Calculated properties

Within r2SCAN meta-GGA, tetragonal KAlF4 in No. 123 is found to have a hydrostatic pressure coefficient of the energy gap of 80.8 meV/GPa, a calculated volumetric deformation potential of the energy gap of -5.24 eV, a calculated logarithmic volume derivative of the minimum direct bandgap of -5.77 eV and a bulk modulus B of 64.9 GPa.